Calculated properties

Crystal & Space group & System & Functional & Remark & Result \\
\hline
the reaction N2H4* → 2 NH2* on Ir(211) precovered with 9.1 NH per nm² & - & 1.09 nm² cell & RPBE//rev-vdW-DF2 & not checked against measurements; the layer rearranges into a higher form than its reference, and a lower one may exist & surface reaction energy ΔE, each adsorbate in its own cell -0.82 eV \\
wurtzite BeO & P63mc & Ag on Be's site & DD-RSH-CAM & a further charge may be stable; this method missed its lab check & lowest stable charge state -3 e \\
monoclinic gallium sesquioxide & - & N-for-O substitution paired with a native Ga interstitial, charge +1, spin 1/2, on the O site with 3 Ga at a mean 1.87 Å, about Cs symmetry, nucleus: Ga with 4 O at 1.85 to 2.14 Å and 1 Ga at 2.52 Å, part of the defect, 2.52 Å from the atom with the most spin & DD-PBE0 on HSE06 geometries & this charge is never the stable one & nuclear quadrupole coupling constant (NQCC) of gallium-69 -28.5 MHz; ∫(ρ↑ − ρ↓) dV over the atom's Voronoi cell 0.212 electrons \\
a-InGaZnO (In:Ga:Zn = 1:1:4) & - & O atom (of a hydroxyl; neighbours Zn at 2.05 Å (which has 4 O), Zn at 2.12 Å (5 O), Zn at 2.13 Å (5 O); H at 0.965 Å; 0.97 Å from the defect) at interstitial H (charge -1; as a hydroxyl; nearest metals Zn at 2.5 Å, Zn at 2.5 Å, In at 2.7 Å, Zn at 2.7 Å and Zn at 2.8 Å) & LAK ΔSCF on r2SCAN geometries & a learned potential made the glass; metals trap two of the electrons, and in HSE06 such forms are almost never as stable as charge +1; includes a lasting rearrangement of the glass; without the cell's charged background, about 0.2 eV higher per unit of positive charge & O 1s chemical shift in binding energy, referenced to the average of all O sites in the defect-free film 1.23 eV \\
cubic SiC (3C, F-43m) doped with 7.6×10²⁰ cm⁻³ Mg (1.56% of the Si sites) & - & periodically repeated neutral dopants, lattice constants fixed at the undoped r2SCAN values, no SOC & LAK on r2SCAN geometries & not checked against measurements & relative valence-band velocity after folding correction, at a hole filling of one per dopant 0.78; spectral weight kept by the valence band after unfolding, at the nominal E$_{F}$ for one hole per dopant 65 %; magnesium share of the valence band at the level one hole per dopant would reach 1.3 %; valence-band projection onto the replaced host atom prior to doping, at the Fermi level of one hole per dopant 0.4 % \\
the reaction Al(CH2CHCH2)I2* → AlI2* + CH2CHCH2* on Al-terminated Ni2Al3(10-11) & - & - & RPBE//rev-vdW-DF2 & the barrier may be too low, as DFT didn't follow the whole path & forward barrier E$_{a}$,fwd, referenced to the adsorbed reactant 0.73 eV; transition-state energy relative to the gas-phase reactant -1.25 eV \\
the reaction MoO2(acac)2* → MoO(acac)2* + O* on Mo(110) precovered with 1.7 acac per nm² & - & 1.75 nm² cell, acac: acetylacetonate & r2SCAN+rVV10//rev-vdW-DF2 & the same calculation in rev-vdW-DF2 missed its lab check on clean surfaces' barriers; the saddle has no imaginary mode on a rigid slab; the layer rearranges into a higher form than its reference, and a lower one may exist; the search may have missed a lower arrangement of the layer & forward barrier E$_{a}$,fwd, referenced to the adsorbed reactant 0.85 eV; transition-state energy relative to the gas-phase reactant -5.32 eV; change in transition-state energy from the clean surface, with both energies relative to the gas 1.11 eV \\
Ni$_{3}$Si (trinickel silicide) & Pm$\bar{3}$m & Ta dissolved, chemical potentials bounded by the elemental phases or spontaneous vacancy formation, competing compounds not considered & PBEsol on r2SCAN geometries & the same calculation in r2SCAN missed its lab check; this route is in doubt & activation energy for Ni-vacancy-mediated diffusion at equilibrium under Ni-rich conditions, referenced to the most stable site 4.83 eV; activation energy for Ni-vacancy-mediated diffusion at equilibrium under Si-rich conditions, referenced to the most stable site 1.75 eV \\
Si–Si bond rupture in aqueous medium with OH⁻ as the etching species (silicon represented by the cluster SiH(SiH$_{3}$)$_{2}$–SiH$_{3}$) & - & associative pathway, 3 additional explicit waters, etchant concentration 1 mol/L & DLPNO-CCSD(T)/CBS//B3LYP-D4 plus ωB97M-V/SMD solvation & this method missed its lab check & G$_{rel}$ of the second TS (Si–Si bond rupture, 25 °C, zero at the isolated reactants) 63.8 kJ/mol \\
α-aluminum(III) oxide & R$\bar{3}$c & Ni-for-Al substitution, charge 0, spin 1/2, about C1 symmetry, nucleus: O with 3 Al at 1.84 to 1.94 Å and 1 Ni at 1.94 Å, 1.94 Å from the atom with the most spin & r2SCAN on HSE06 geometries & - & ∫(ρ↑ − ρ↓) dV over the atom's Voronoi cell 0.043 electrons \\
tetragonal strontium titanium trioxide & I4/mcm & Pd-for-Ti substitution, net spin moment: 0 μB for charge 0, 1 μB for charge -1 & HISS & depends on the cell's size; may include a distortion of the host itself; from an extrapolated curve; such barriers missed their lab check, and real ones can be far lower & electron capture barrier E$_{b}$ (classical, CCD, initial charge state q = 0) 0.00 eV \\
gas-phase ion-pair formation e⁻ + ScCp2(SiH3) → ScCp2⁺ + SiH3⁻ + e⁻ & - & - & ωB97M-V//ωB97X-D3(BJ) & not checked against measurements & thermodynamic energy threshold E$_{thr}$ at 0 K 6.21 eV \\
the reaction IrCl3* → IrCl2* + Cl* on Si-terminated IrSi(011) (axes b < a < c) precovered with 19.1 Ir per nm² & - & 1.57 nm² cell & harmonic transition-state theory on rev-vdW-DF2 & this method missed its lab check on clean surfaces' barriers; the surface itself rearranges; may be too fast, as any rise to the separated fragments isn't counted & log10 of the reactive sticking coefficient at 300 °C 0.0 \\
ferroelectric orthorhombic ZrO$_{2}$ (space group Pca21) with 1.56% of the anion sites occupied by N and 1.56% by H & - & supercell of Zr$_{32}$O$_{62}$NH, σ$_{ij}$ = 0 for all components & r2SCAN+rVV10 & - & effective coordination number of Zr 6.8; mean bond length of zirconium atoms 2.147 Å; effective coordination number of O 3.4; mean bond length of oxygen atoms 2.145 Å; effective coordination number of N 3.9; mean bond length of nitrogen atoms 2.140 Å \\
amorphous In-Ga-Zn oxide (In:Ga:Zn = 2:1:3) & - & defect-free, quenched sample 3 & HSE06 ΔSCF on r2SCAN geometries & such values missed their lab check; a learned potential made the glass & offset of the average oxygen 1s minus indium 3d binding-energy difference from the crystalline In$_{2}$O$_{3}$ value 0.11 eV; change in the average O 1s − Ga 2p binding energy difference relative to crystalline β-Ga$_{2}$O$_{3}$ -0.27 eV; offset of the average oxygen 1s minus zinc 2p binding-energy difference from the crystalline ZnO value -0.31 eV \\
Cr(CO)$_{2}$⁻ + C$_{6}$H$_{6}$⁺ ion-pair channel of gas-phase Cr(C$_{6}$H$_{6}$)(CO)$_{2}$ under electron impact & - & - & PBE0-D3(BJ)//ωB97X-D3(BJ) & not checked against measurements; a ground state's spin is unsure & thermodynamic energy threshold E$_{thr}$ at 0 K 10.24 eV \\
amorphous In-Ga-Zn oxide (In:Ga:Zn = 4:2:3) & - & O atom (neighbours Zn at 1.91 Å (which has 4 O), In at 2.11 Å (5 O), In at 2.14 Å (6 O), Zn at 2.26 Å (5 O)), defect-free, quenched sample 5, 1 eV broadening, energy scale calibrated to ZnO's measured peak & r2SCAN with half a core hole & not checked against measurements; a learned potential made the glass & maximum cross-section σ$_{max}$ of the 1st of 2 O K-edge absorption peaks 0.95 Mb; O K-edge absorption cross section at the 2nd of 2 peaks 0.83 Mb \\
the reactant complex of the gas-phase ligand exchange Ti(N(CH3)2)4 + BCl3 → Ti(N(CH3)2)3Cl + BCl2N(CH3)2 & - & singlet & r2SCAN-D4//ωB97X-D3(BJ) & not checked against measurements & H(298 K) − ΣH(free reactants, 298 K) -141.1 kJ/mol \\
Si(100)-(2×1), with one NH2 and one H on each dimer, and every NH2 on the same side of the row & - & Si atom (bonded to 4 Cl, and to N of the surface) of intact adsorbed SiCl4, coverage 0.85 per nm² & r2SCAN ΔSCF on r2SCAN+rVV10 geometries & its lab check passed, but had no case like this & Si 2p3/2 BE shift from the substrate line (initial-state part only) 3.06 eV \\
clean c-TaN(100) with a distorted structure & - & N atom (bonded to 2 C and Hf, and to Ta of the surface; one of 3 alike) of intact adsorbed HfCp(NMe2)3, adsorbed at a surface density of 0.65 × 10¹⁴ per cm² & r2SCAN ΔSCF on r2SCAN+rVV10 geometries & not checked against measurements; the thin slab distorts; the surface is metastable, as it has a lower form; the slab is probably too thin, so it may be 0.4 eV off; a bond of the surface opens & core-level N 1s binding-energy shift (relative to N bonded to 2 C and Hf in gaseous HfCp(NMe2)3, a mean over 3 such atoms, after adding the adsorbate-free surface's work function) -0.58 eV; initial-state part of the N 1s shift (relative to N bonded to 2 C and Hf in gaseous HfCp(NMe2)3, a mean over 3 such atoms, after adding the adsorbate-free surface's work function) 1.38 eV; final-state (screening) part of the N 1s shift (relative to N bonded to 2 C and Hf in gaseous HfCp(NMe2)3, a mean over 3 such atoms, after adding the adsorbate-free surface's work function) -1.96 eV \\
TaAs & I41md & free-standing 0.59 nm thick (001) film, 4 atomic layers, unlike faces with the top one Ta-terminated, with 8.4 H atoms/nm² adsorbed in an ordered layer on the top face & r²SCAN & magnetic here, unlike the bulk, perhaps spuriously & relaxed interlayer spacing d_1,2 (layers numbered from the top) 0.950 Å; relaxed interlayer spacing d_2,3 (layers numbered from the top) 1.958 Å; relaxed interlayer spacing d_3,4 (layers numbered from the top) 1.058 Å \\
gas-phase dissociation Hf(iPr)(NMe2)3 → Hf(NMe2)3 + iPr & - & - & B2GP-PLYP-D3(BJ)//ωB97X-D3(BJ) & not checked against measurements & BDE(0 K) 3.08 eV \\
HBr on GaN(0001) with 0.75 F per top Ga atom & - & coverage 0.95 per nm², reacted: split into Br (on Ga) and H (on F), 1 Br-H bond opened & ωB97M-V//r2SCAN+rVV10 & not checked against measurements; the slab has an unscreened polarization field & ΔE$_{ads}$, reactive, from the gas phase (exothermic < 0) -1.77 eV \\
AlMo$_{3}$ & Pm$\bar{3}$n & vacancy-assisted Ni migration, occupying the Mo lattice site, associated with a missing Mo atom & PBEsol on r2SCAN geometries & not checked against measurements & E$_{b}$(solute–vacancy), with E$_{b}$ > 0 for attraction 0.54 eV \\
yttrium and tungsten co-doped tetragonal-phase Hf$_{0.5}$Zr$_{0.5}$O$_{2}$ (P42/nmc), at 6.25% and 3.12% of cation sites, respectively & - & unstressed, disorder represented by a single Zr$_{15}$Hf$_{14}$Y$_{2}$WO$_{64}$ quasirandom cell & r2SCAN+rVV10 & not checked against measurements & calculated energy band gap (counting any defect levels) 3.25 eV \\
amorphous SiO$_{2}$ surface bearing 1.4 free OH groups per square nanometer & - & etch step (*O)3Si(OH) + HF(g) + NH3(g) → (*O)2SiF(OH) + *OH + NH3(g) (HF breaking the Si-O back bond, with NH3 as the proton's relay), initial d(Si-O) = 1.62, 1.63, 1.65, 1.66 Å at the reacting Si, 1.66 Å bond broken, cell area 1.45 nm² & r2SCAN+rVV10 & one patch of a glass that a learned potential made; one site of one small amorphous model; the saddle covers only a later part of the step; the saddle may be that of another motion; the surface is metastable, as it has a lower form & Δμ$_{⊥}$ per cell (initial surface → TS, outward positive) 0.42 e Å \\
HfZrO4 & Pc & Mg on Hf's site next to W on Hf's site, polar orthorhombic phase, Hf and Zr in alternate (001) planes, charge +1, spin 1/2, about C1 symmetry & PBEsol on HSE06 geometries & - & total spin-up minus spin-down population of the Hf atoms -0.01 electrons; total spin-up minus spin-down population of the Mg atoms 0.00 electrons; total spin-up minus spin-down population of the O atoms 1.03 electrons; total spin-up minus spin-down population of the W atoms 0.00 electrons; total spin-up minus spin-down population of the Zr atoms -0.02 electrons \\
SiMe3(NHSiMe3) adsorbed on a free monolayer of WSe2 & - & undissociated, 0.66 molecules/nm² & RPBE-D3//r2SCAN+rVV10 & not checked against measurements & adsorption energy (negative if bound) -0.70 eV \\
the reactant complex of the gas-phase oxidative addition Rh(MeCp) + CH3OH → RhH(CH3O)(MeCp) & - & triplet & ωB97X-D3(BJ) & - & molar entropy at 298 K and 1 bar referenced to the isolated reactants -139.6 J/(mol K); net charge of the first reactant fragment from Hirshfeld population analysis -0.17 e; net spin population (α − β) on the first reactant moiety 1.95 \\
HfC (hafnium(IV) carbide) & Fm$\bar{3}$m & shear plane (001), shear direction [110], remaining stresses zero & RPBE & the same calculation in r2SCAN missed its lab check & ideal shear strength τ$_{max}$ (first peak of true stress vs. strain) 28.9 GPa \\
fluorinated monoclinic HfO$_{2}$($\bar{1}$11) surface (18.3 F/nm²) & - & F atom (in a molecule with no bond to the surface; bonded to Cl; F-Cl 1.60 Å) of intact adsorbed ClF3, adsorbed at a surface density of 0.76 × 10¹⁴ per cm² & r2SCAN ΔSCF on r2SCAN+rVV10 geometries & not checked against measurements; the surface is metastable, as it has a lower form; partly dissociated, with a bond stretched by over 18%; a bond of the surface opens & initial-state part of the F 1s shift (relative to F bonded to Cl in gaseous ClF3, 1.61 Å from its heavy neighbour) 1.49 eV \\
CoSi$_{2}$(111) without adsorbates, its outer trilayer consisting of one Co plane between two Si planes & - & Cl atom (bonded to Ta; Cl-Ta 2.36 Å) of intact adsorbed TaCl5, adsorbed at a surface density of 0.91 × 10¹⁴ per cm² & r2SCAN ΔSCF on r2SCAN+rVV10 geometries & not checked against measurements; at best metastable, as a reacted form is lower; a charge-transfer final state, so the main line may lie higher & ΔE$_{B}$(Cl 2p3/2) + Φ(adsorbate-free surface), relative to the average over 5 Cl bonded to Ta in gaseous TaCl$_{5}$ -2.95 eV; final-state (screening) part of the Cl 2p3/2 shift (relative to Cl bonded to Ta in gaseous TaCl5, a mean over 5 such atoms, after adding the adsorbate-free surface's work function) -2.03 eV \\